Calculations on a (100) slab of InMg₂Ca₈ (#44) (thickness t = 8.2 Å) with HSE03 yield an electron work function of 3.00 eV. With r²SCAN, we obtain for a (100)-cut slab of AlZnZr₂ (~11 Å slab cut parallel to {110} of the tetragonal parent structure, with In occupying the outermost Al sites) an electron work function of 3.94 eV.